At the DD-RSH-CAM level, trigonal CdCa2O3 (P-3m1) (constrained to the Sr2CdO3 lattice) shows a computed E_gap of 3.95 eV.
At the PET-OMAD-S+D3(BJ) (machine-learned potential) level, triclinic GaKGeSe3S (P1) shows a transverse elastic wave velocity in the polycrystal of 1.530 km/s and a Θ_D (elastic) of 171.3 K.
At the HSE12s level, orthorhombic Al3Cu2PtRh2 (Cmm2) (remark: doubtful: the k-mesh, or the interpolation on it, may be too coarse) shows a DOS near E_F (about ±0.2 eV) of 0.271 states/eV per atom.
At the DFT-LDA level, hexagonal V3WS8 (P-6m2) shows a DOS near E_F (about ±0.4 eV) of 0.585 states/eV per atom, a spin polarization near the Fermi level of -0.83 % and a maximum local spin moment of 0.169 μ_B.
At the HSE06 hybrid DFT level, monoclinic AuAg2Pd3O6 (P2/m) shows a lowest optical phonon frequency at Γ (imaginary shown as negative) of 77.34 cm-1.
At the GGA-PBEsol level, CuAgHgGeS3Te (P1) shows an incompressibility of 60 GPa.
According to r2SCAN meta-GGA, rhombohedral GaCdSbS (R3m) has a ΔE_f of -0.50 eV atom⁻¹.
According to HSE06 hybrid DFT, tetragonal CdAuBaGe2 (I-4m2) has a DOS near E_F (about ±0.2 eV) of 0.233 states/eV per atom.
According to r2SCAN+D3(BJ), rhombohedral Zr2HfS6 (R-3) (remark: without LO-TO splitting) has a maximum zone-center phonon frequency (no LO-TO splitting) of 329 cm-1.
According to BLYP, monoclinic Cd6S2Te3Se (Cm) (remark: doubtful: it includes the strain energy of another functional's geometry) has a ΔE_f of -0.52 eV atom⁻¹.
According to r2SCAN meta-GGA, triclinic InMnAgTe3 (P1) has a net spin moment of 0.00 μ_B/atom.
According to r2SCAN+D3(BJ), trigonal Ga7InSe6S2 (P3m1) (external pressure of 1.5 GPa) has a dilatation ΔV/V of -4.407 %.
At the HSE06 hybrid DFT level, hexagonal GaRh3 (P63/mmc) shows an incompressibility of 244 GPa.
At the r2SCAN meta-GGA level, BaTiV2O8 (C2/m) shows a ΔE_f of -2.98 eV atom⁻¹.
According to HISS, cubic MgCaRb2F6 (Fm-3m) (external pressure of 4.5 GPa) has a V/N of 14.4 Å3/atom.
According to mBJ, tetragonal AlB2N2P (I-4m2) has a hole conductivity effective mass (directional harmonic mean) of 0.491 m_0.